First-principles data

r2SCAN gives an extra H₂O molecule, whole or dissociated into two OH groups, in amorphous In-Ga oxide (In:Ga = 3:1) (at a site beside a void where it rests at charge 0 as two hydroxyls, with O bonded to Ga at 2.17 Å, In at 2.21 Å, In at 2.29 Å, and O bonded to In at 2.16 Å, In at 2.19 Å, In at 2.35 Å) (remark: a learned potential made the glass; not checked against measurements, and a related check on crystals missed; one site in one model) a ΔE(molecule → 2 OH) of -1.38 eV.
r2SCAN gives a water interstitial (H2O or 2 OH) in a-InGaZnO4 (low density, 5.53 g cm⁻³) (at a site beside a void where it rests at charge 0 as two hydroxyls, with O bonded to Zn at 1.96 Å, Zn at 2.00 Å, Zn at 2.02 Å, and O bonded to Zn at 2.00 Å, In at 2.11 Å) (remark: a learned potential made the glass; not checked against measurements, and a related check on crystals missed; one site in one model; includes a lasting rearrangement of the glass) a ΔE(molecule → 2 OH) of -1.04 eV.